Computed values

Q: What does DFT (r2SCAN) give for CaGeO3 [Cmcm, no. 63] (on the lattice of CaSnO3)?
A: The calculated band-gap energy is 1.96 eV.

Q: What does hybrid DFT (HSE06) give for Sr2MoWO6 [P-1, no. 2]?
A: The calculated band-gap energy is 0.00 eV.

Task: estimate the hybrid DFT (HSE06) result for LaHfGe [P4/nmm, no. 129].
Answer: calculated band-gap energy 0.00 eV

Q: What does DFT-LDA give for ScPdAg [Fmm2]?
A: The calculated band-gap energy is 0.00 eV.

Task: estimate the HISS result for Ta3NbGa2B2 [Cm].
Answer: calculated band-gap energy 0.00 eV

Task: estimate the hybrid DFT (HSE06) result for In7N3As3Sb [Imm2] (-2.4% uniaxial strain along [001]).
Answer: calculated band-gap energy 0.00 eV

Q: What does optB86b-vdW give for VTaRh6 [P4/mmm, no. 123]?
A: The calculated band-gap energy is 0.00 eV.

Q: What does hybrid DFT (HSE06) give for ZrTiVN3 [Imm2, no. 44]?
A: The calculated band-gap energy is 0.00 eV.